## Cu2PtSi (Imm2)
r²SCAN results
Cu–Si nearest-neighbor distance: 2.55 Å
Pt–Si nearest-neighbor distance: 2.57 Å
d_NN(Cu–Cu): 2.58 Å